DFT results

## lead hafnium oxide [Pm-3m], at the lattice parameters of PbTiO3
PBEsol results
mean distance to the nearest neighbour: 2.121 Å
mean distance from the Hf site to its 6 nearest neighbours: 1.959 Å

## GaFe2N [P21], +3% (010) biaxial strain
PET-OMat-S (machine-learned potential) results
volume: 11.4 Å³/atom

## ordered Ta0.4Nb0.6N [R-3m]
PET-MAD-S 1.6 (machine-learned potential) results
lowest optical phonon at the zone centre (negative if imaginary): 70.86 cm⁻¹

## ordered Hg0.2Zn0.8Se0.6Te0.4 [R3m]
Stillinger-Weber (force field) results
elastic constant C44: 20.56 GPa

## cubic Sr2NiWO6 [Fm-3m], -2.4% biaxial strain in the (111) plane, other dimensions held
MACE-MPA-0 (machine-learned potential) results
energy relative to the unstrained cell: 17.59 meV/atom
mean in-plane stress, positive in tension: -9.837 GPa

## Al2ScYN4 [P2/m], -1% (001) biaxial strain
PBEsol results
computed smallest direct gap: 0.468 eV

## Al2B3N3P2 [Cm], at 15 GPa
PBE results
remark: doubtful
hole mass (harmonic mean over directions): 0.441 m_e

## ordered Ge0.5Si0.5O2 [Cmmm], ε_[100] = -0.75%, uniaxial
PBEsol results
energy relative to the unstrained cell: 0.866 meV/atom
uniaxial stress, positive in tension: -3.792 GPa